With DFT-PBEsol, we obtain for the (110) In6AsSb5 surface (Amm2) (d_slab = 8.4 Å) a DOS near EF (about ±0.2 eV) of 0.375 states/eV per atom. With HSE06+D3, we obtain for a two-dimensional crystal of Ge2PtSe2Te2 (C2/m) (1-layer) a calculated electronic band gap of 1.37 eV. With DFT-HSE06, we obtain for the (010) CrV11 surface (Cmmm) (d_slab = 6.3 Å) a DOS near EF (about ±0.2 eV) of 1.006 states/eV per atom. Measurements on TaB2 (hexagonal, P6/mmm) find a formation enthalpy of -209.3 kJ/mol. With BEEF-vdW, we obtain for tantalum diboride (I41/amd) (remark: doubtful: it includes the strain energy of another functional's geometry) an E_f of -0.63 eV atom⁻¹. Calculations on Ru3CuAl2 (P-3m1) with HSE12s yield a DOS near EF (about ±0.2 eV) of 0.778 states/eV per atom. Calculations on InGaAl4N2P4 (Cm) with PBEsol+D3(BJ) yield an E_f of -0.54 eV atom⁻¹. Calculations on the (101) CuAg4 surface (P4/mmm) (d_slab = 8.4 Å) with DFT-r2SCAN yield a work function of 4.24 eV. Calculations on the (110) AuPd2Ca3 surface (P4/mmm) (d_slab = 7.4 Å) with DFT-r2SCAN yield a DOS near EF (about ±0.2 eV) of 0.296 states/eV per atom. With PBEsol+D3(BJ), we obtain for the (101) surface of LiBiF4 (I41/a) (14.3 Å film) a CBM depth below vacuum of 2.09 eV. With DFT (LDA), we obtain for Ti on the Al site in Al12W (Im-3) (8.33% Ti doping) a DOS near EF (about ±0.4 eV) of 0.502 states/eV per atom. With DFT-PBEsol, we obtain for GaIn3P2Sb2 (Amm2) an E_f of -0.10 eV atom⁻¹. With DFT-PBEsol, we obtain for Rb4I7Cl (Amm2) an orientationally averaged electronic relative permittivity εr,∞ of 4.510 and a long-wavelength refractive index n∞ averaged over polarisation directions of 2.124. With DFT-r2SCAN, we obtain for the (101) surface of VW4Si3 (I4/mcm) (10.7 Å film) a mean nearest-neighbor separation of 2.507 angstrom, a film thickness (nucleus to nucleus) of 9.404 angstrom and a shortest interatomic distance of 2.441 angstrom. Calculations on MnTa (Pm-3m) with MACE-MPA-0 (machine-learned potential) yield a mean atomic volume of 14.3 Å^3/atom. With rVV10, we obtain for 2H-SnS2 (P-3m1) a mean atomic volume of 23.6 Å^3/atom. With SOGGA11-X, we obtain for Cd2Ta2O7 (C2/m) an onset energy of strong light absorption (abs. coeff. 10/μm) of 7.253 eV, a reflectivity R(λ = 589 nm) of 7.899 %, a RI at 589 nm of 1.782, an extinction coefficient k at 589 nm of 0.000, a RI at 193 nm of 2.090 and an extinction coefficient k at 193 nm of 0.000.